WPd4Au (Pmmm), (110) surface, 4.5 Å film; r²SCAN; average nearest-neighbor distance ⟨d_NN⟩ 2.619 angstrom; vertical distance between the film's topmost and bottommost nuclei 2.360 angstrom; smallest interatomic separation 2.448 angstrom
Ca2Cr3O8 (No. 12), (110) surface, 10.2 Å film; GGA-PBEsol; average nearest-neighbor distance ⟨d_NN⟩ 1.879 angstrom; vertical distance between the film's topmost and bottommost nuclei 9.060 angstrom; smallest interatomic separation 1.653 angstrom
VIr2 (No. 141), (101) surface, 3.7 Å film; GGA-PBEsol; average nearest-neighbor distance ⟨d_NN⟩ 2.429 angstrom; vertical distance between the film's topmost and bottommost nuclei 2.563 angstrom; smallest interatomic separation 2.372 angstrom
ZnHfN2 (No. 122), (110) surface, 9.9 Å film; HSE; average nearest-neighbor distance ⟨d_NN⟩ 2.010 angstrom; vertical distance between the film's topmost and bottommost nuclei 8.492 angstrom; smallest interatomic separation 1.926 angstrom
CsAlTe2 (No. 140), (101) surface, 13.9 Å film; HSE; average nearest-neighbor distance ⟨d_NN⟩ 2.870 angstrom; vertical distance between the film's topmost and bottommost nuclei 13.02 angstrom; smallest interatomic separation 2.456 angstrom
Pd5Ag4Zn (P4/mmm), (110) surface, 4.0 Å film; r²SCAN; average nearest-neighbor distance ⟨d_NN⟩ 2.688 angstrom; vertical distance between the film's topmost and bottommost nuclei 2.415 angstrom; smallest interatomic separation 2.531 angstrom
Mg2Ni4C (No. 141), (001) surface, 5.6 Å film; r²SCAN; average nearest-neighbor distance ⟨d_NN⟩ 2.080 angstrom; vertical distance between the film's topmost and bottommost nuclei 4.019 angstrom; smallest interatomic separation 1.788 angstrom
CaAuBi2 (No. 139), (100) surface, 9.4 Å film; GGA-PBEsol; average nearest-neighbor distance ⟨d_NN⟩ 2.982 angstrom; vertical distance between the film's topmost and bottommost nuclei 7.529 angstrom; smallest interatomic separation 2.820 angstrom
Sr2BiF2, film with its surfaces parallel to the (101) planes, about 8 Å thick (on the ordered crystal's own axes), with N for the outermost F; GGA-PBEsol; average nearest-neighbor distance ⟨d_NN⟩ 2.448 angstrom; thickness between the outermost atoms 6.562 angstrom; separation between a replacement atom and the closest atom in the rest of the thin film 2.295 angstrom
Lu2CAt2 (No. 164), two-dimensional structure, 1 layer; HSE06+D3; average nearest-neighbor distance ⟨d_NN⟩ 2.775 angstrom; thickness between the outermost atoms 6.948 angstrom; cell parameter a 3.823 angstrom
Rb4Hg2O (No. 12), (010) surface, 10.7 Å film; r²SCAN; average nearest-neighbor distance ⟨d_NN⟩ 2.729 angstrom; vertical distance between the film's topmost and bottommost nuclei 10.02 angstrom; smallest interatomic separation 2.510 angstrom
Mg3Sc4Ru (No. 123), (110) surface, 4.5 Å film; r²SCAN; average nearest-neighbor distance ⟨d_NN⟩ 2.869 angstrom; vertical distance between the film's topmost and bottommost nuclei 2.300 angstrom; smallest interatomic separation 2.581 angstrom
HfNiGe (No. 186), (10-10) surface, 14.0 Å film; r²SCAN; average nearest-neighbor distance ⟨d_NN⟩ 2.474 angstrom; vertical distance between the film's topmost and bottommost nuclei 12.95 angstrom; smallest interatomic separation 2.368 angstrom
CoCu4Al5 (No. 12), (100) surface, 10.0 Å film; r²SCAN; average nearest-neighbor distance ⟨d_NN⟩ 2.397 angstrom; vertical distance between the film's topmost and bottommost nuclei 9.527 angstrom; smallest interatomic separation 2.295 angstrom
Pt8PdAl2 (C2/m), (001) surface, 5.9 Å film; r²SCAN; average nearest-neighbor distance ⟨d_NN⟩ 2.592 angstrom; vertical distance between the film's topmost and bottommost nuclei 5.186 angstrom; smallest interatomic separation 2.520 angstrom
Zr5C2N3 (I4/mmm), (110) surface, 9.2 Å film; r²SCAN; average nearest-neighbor distance ⟨d_NN⟩ 2.210 angstrom; vertical distance between the film's topmost and bottommost nuclei 7.087 angstrom; smallest interatomic separation 2.062 angstrom